DFT results

| Formula | System | Functional | Remark | Result |
|---|---|---|---|---|
| β-Si3N4(0001) with 6.0 OH and 6.0 NH per nm², after adsorbing 4.0 HF per nm² | simulation cell with a 1.50 nm² cross-section parallel to the surface | r2SCAN+rVV10 | a rebuilt layer, which a real surface needn't reach; from a provisional projection; the starting surface has a lower form | mean ICOHP of the intact back bonds to Si before the modification (surface N bonded to 1 H of the added atoms) -8.23 eV; mean ICOHP of the intact back bonds to Si after the modification (surface N bonded to 1 H of the added atoms) -8.40 eV |
| originally adsorbate-free NiSi(010) (space group setting Pnma, shortest cell edge b) after an uptake of 14.2 S atoms/nm² | simulation cell with a 1.13 nm² cross-section parallel to the surface | r2SCAN+rVV10 | a rebuilt layer, which a real surface needn't reach; from a provisional projection; the starting surface has a lower form | mean ICOHP of the intact back bonds to Si before the modification (surface Ni bonded to 2 S of the added atoms) -1.98 eV; mean ICOHP of the intact back bonds to Si after the modification (surface Ni bonded to 2 S of the added atoms) -2.05 eV |